According to AMSET in r2SCAN, Si2C in P42/ncm (temperature: 300, carriers: holes, doping: 19) has a Seebeck coefficient calculated with AMSET at 300 K and a hole concentration of 10¹⁹ cm⁻³ of 239 μV/K.